Simulation summary

Formula & Space group & Method & F K-edge XLD [Mb] & Bethe-Salpeter exciton binding energy E$_b$ of the first F 1s absorption peak [eV] \\
\hline
tetragonal Br$_2$F$_4$GeRb$_2$ & #139 & BSE on r²SCAN & 2.24 & 3.0 \\
cubic molybdenum hexafluoride & - & BSE on r²SCAN & 0.00 & 5.4 \\
monoclinic lead fluoride sulfate & #15 & BSE on r²SCAN & 0.69 & 0.8 \\
bcc SF6 & Im-3m & BSE on r²SCAN & 0.00 & 6.1 \\
fluorite cadmium fluoride & #225 & BSE on r²SCAN & 0.00 & -1.4 \\